Computed values

We ran hybrid DFT (HSE06) on N on B's site in h-BN (space group P63/mmc) (at the measured lattice, charge -1, spin 1/2, about Cs symmetry, nucleus: B with 3 N at 1.45 to 1.48 Å, 2.5 Å from the atom with the most spin, mean of 2 alike) (remark: a lower, rearranged state exists) and found that its nuclear quadrupole coupling constant of ¹¹B is 3.39 MHz, its EFG asymmetry (Vxx − Vyy)/Vzz is 0.16, its site spin magnetisation (Voronoi-cell integration) is 0.032 electrons, its spin-up minus spin-down s occupation in the atom's PAW sphere is 0.003 electrons and its PAW-sphere p spin population of the atom is 0.018 electrons.